## rhombohedral rubidium cadmium phosphide (Rb$_4$CdP$_2$) (No. 166), S$_{\mathrm{P}}$ center, substitution level 1/8
DFT-PBEsol results
remark: doubtful
energy of substitution: -0.91 eV

## trigonal As1 B3 In3 P5 (No. 156), Cd$_{\mathrm{In}}$ center (site 2 of 3), substitution level 1/9
DFT (r2SCAN) results
energy of substitution: 0.20 eV

## orthorhombic sodium silver phosphide (Na$_2$AgP) (No. 63), Cd$_{\mathrm{Na}}$ center, substitution level 1/16
DFT (LDA) results
remark: doubtful: it includes the strain energy of another functional's geometry
energy of substitution: 1.02 eV

## AlB2-type magnesium diboride (No. 191), Na$_{\mathrm{Mg}}$ center, substitution level 1/8
DFT (r2SCAN) results
energy of substitution: 1.61 eV

## orthorhombic Mo-Pt-Ni compound MoPtNi$_2$ (No. 62), Au$_{\mathrm{Pt}}$ center, substitution level 1/8
DFT-PBEsol results
energy of substitution: 1.07 eV

## tetragonal gold indium bismuth antimonide (Au$_4$InBiSb$_2$) (No. 139), Ag$_{\mathrm{Bi}}$ center, substitution level 1/4
hybrid DFT (HSE06) results
remark: doubtful
energy of substitution: 0.55 eV

## InS (Pnnm), Zr substituting for In, 1 in 16
r²SCAN+SOC results
remark: doubtful
energy of substitution: -0.63 eV

## monoclinic Mo1 O7 Se1 Zn2 (No. 4), P$_{\mathrm{O}}$ center (site 6 of 7), substitution level 1/28
DFT (r2SCAN) results
energy of substitution: 5.41 eV

## TiTaV2Ge2 (P4mm), Pb substituting for Ta, 1 in 4
DFT-PBEsol results
energy of substitution: 4.04 eV

## orthorhombic Mg-Zr-Al compound Mg$_{14}$ZrAl (No. 38), Ag$_{\mathrm{Mg}}$ center (site 5 of 7), substitution level 1/28
r²SCAN+rVV10 results
energy of substitution: -0.28 eV

## triclinic magnesium cadmium mercury sulfide (MgCd$_3$Hg$_3$S$_7$) (No. 1), Ga$_{\mathrm{Hg}}$ center (site 1 of 3), substitution level 1/6
MACE-MPA-0 (machine-learned potential) results
energy of substitution: -1.07 eV

## hcp silver (No. 194), Pb$_{\mathrm{Ag}}$ center, substitution level 1/36
hybrid DFT (HSE06) results
remark: doubtful: it includes the strain energy of another functional's geometry
energy of substitution: -0.06 eV

## stannite Cu$_2$HgGeS$_4$, As$_{\mathrm{Hg}}$ center, substitution level 1/4
SevenNet-0 (machine-learned potential) results
energy of substitution: 0.98 eV

## triclinic hafnium zirconium selenide (Hf$_2$Zr$_3$Se$_{10}$) (No. 2), S$_{\mathrm{Se}}$ center (site 3 of 5), substitution level 1/20
r²SCAN+D3(BJ) results
energy of substitution: -0.47 eV

## triclinic Ga-Al compound Ga$_7$Al$_3$ (No. 2), Li$_{\mathrm{Ga}}$ center (site 4 of 4), substitution level 1/28
DFT-PBEsol results
remark: doubtful: the cells may differ in a second way, such as a distortion that only some of them made, so their differences needn't come from the stated change
energy of substitution: -0.61 eV

## hexagonal Au-Ag compound AuAg$_2$ (No. 189), Li$_{\mathrm{Au}}$ center (site 1 of 2), substitution level 1/9
PET-MAD-S 1.6 (machine-learned potential) results
energy of substitution: -0.52 eV

## rhombohedral aluminum zirconium carbide (Al$_4$Zr$_2$C$_5$) (No. 166), Bi$_{\mathrm{Zr}}$ center, substitution level 1/6
optB86b-vdW results
remark: doubtful: it includes the strain energy of another functional's geometry
energy of substitution: 6.89 eV

## α′-Ag$_3$In (No. 221), Li$_{\mathrm{In}}$ center, substitution level 1/8
DFT (r2SCAN) results
remark: doubtful
energy of substitution: -0.59 eV

## SrMgPdAg (R3m), Ni substituting for Pd, 1 in 8
MACE-MPA-0 (machine-learned potential) results
energy of substitution: 1.35 eV

## CoCuIn2 (P6/mmm), Pb substituting for In (next to 6 Cu), 1 in 18
DFT-PBEsol results
energy of substitution: 0.65 eV

## ZrIr5P (P4/mmm), Hf substituting for Zr, 1 in 4
SG4 results
remark: doubtful: it includes the strain energy of another functional's geometry
energy of substitution: -0.24 eV

## GeBi2Te4 (R-3m), S substituting for Te (3-fold site), 1 in 16
vdW-DF3-opt1 results
energy of substitution: -0.23 eV

## orthorhombic Ge2 Si1 (No. 25), Al$_{\mathrm{Si}}$ center (site 1 of 4), substitution level 1/16
SevenNet-l3i5 (machine-learned potential) results
energy of substitution: 0.03 eV

## Mn23C6 (Fm-3m), Re substituting for Mn (12-fold site), 1 in 23
DFT-PBEsol results
remark: doubtful
energy of substitution: 1.33 eV